Calculated properties

| formula | symmetry | method | result |
|---|---|---|---|
| V2AuAl | I4/mmm | r2SCAN | C_abs/V of a small sphere in water (400–700 nm) 9.3 μm²/μm³; C_abs/V of a small sphere in water (700–1350 nm) 5.7 μm²/μm³ |
| C4H11NO6P2 | P-1 | r2SCAN+rVV10 | O 2p orbital occupancy per atom 5.0; barycentre of the filled part of the O 2p band referenced to the valence band edge Ev -2.84 eV; N 2p orbital occupancy per atom 3.6; barycentre of the filled part of the N 2p band referenced to the valence band edge Ev -6.34 eV |
| BaSr2F8 | Immm | r2SCAN | Ba 5d contribution to N(EF) in states per eV per Ba atom 0.022; Sr 4d contribution to N(EF) in states per eV per Sr atom 0.025; F 2p contribution to N(EF) in states per eV per F atom 0.85 |
| AlZn₃Sr₂ | Fmmm | r2SCAN | formation energy from the elements -0.24 eV per atom |
| Fe₇Zr₂ | C2/m | r2SCAN | mean atomic volume 14.0 Å³ per atom |
| Ba₃Se₂S | Immm | r2SCAN+rVV10 | mean atomic volume 34.9 Å³ per atom |
| C9H14N4NiS4 | P-1 | r2SCAN+rVV10 | E_above_hull 224 meV/atom; cohesive energy 4.37 eV per atom; ρ 1.82 g/cm3 |
| Sr₄N₂ClF | R-3m | r2SCAN | electron DOS effective mass 0.43 mₑ; effective density of states for electrons at T = 300 K 7.1e+18 per cm³; energy separation to the next conduction band 1.21 eV; hole effective mass 9.9 mₑ; density of states effective mass of holes 20 mₑ; NV (300 K) 2.3e+21 per cm³ |